First-principles data

compound  symmetry  system  method  remark  result
MnAu2Sn  Fm-3m  -1.5% uniaxial strain along [111]  DFT-PBEsol  -  average DOS within approximately ±0.2 eV of the Fermi level 0.319 states/eV per atom; mean magnitude of the group velocity on the Fermi surface 7.676 10⁵ m/s; DOS spin polarization near EF -35.50 %; highest spin moment of any atom 3.892 μB; MAE per atom (> 0 for easy axis) -0.045 meV per atom; magneto-crystalline anisotropy energy (MAE) per volume (positive values favour an easy axis) -0.401 MJ/m³
Ni3Ta2  P4/nmm  -0.5% (001) biaxial strain  DFT-r2SCAN  -  average DOS within approximately ±0.2 eV of the Fermi level 0.436 states/eV per atom; total energy per atom referenced to zero strain 0.858 meV per atom; direction-averaged in-plane stress σip (positive for tension) -1.917 GPa
ScGe2 (scandium digermanide)  Cmcm  -  DFT-r2SCAN  -  average DOS within approximately ±0.2 eV of the Fermi level 0.377 states/eV per atom
NpBr4 (neptunium tetrabromide)  I41/amd  +2.25% (100) biaxial strain  DFT-PBEsol  doubtful  average DOS within approximately ±0.2 eV of the Fermi level 1.506 states/eV per atom; DOS spin polarization near EF 100 %